Calculated properties

We ran DFT-r2SCAN on HfTiNi6 (space group P6_3/mmc) and found that its D_calc is 10.01 g cm⁻³, its formation energy with respect to competing phases is 21 meV/atom, its cohesive energy is 5.33 eV atom⁻¹ and its electronic density of states at the Fermi level N(E_F) is 0.18 per eV per atom.
We ran PBE linear response, mean field on FePd3 (space group P6_3/mmc) (transition: Curie) and found that its linear-response mean-field estimate of the Curie point is 645 K.
In the lab, SiC (β, cubic, F-43m) shows a formation enthalpy of -65 kJ/mol, or -0.337 eV/atom (298 K). When rock-salt SiC (space group Fm-3m) (spin polarisation off) is calculated with DFT-r2SCAN, the formation energy is 0.53 eV atom⁻¹.
When CrOsO4 (space group P2_1/c) is calculated with r²SCAN+U, the atomic volume is 10.4 Å³ per atom.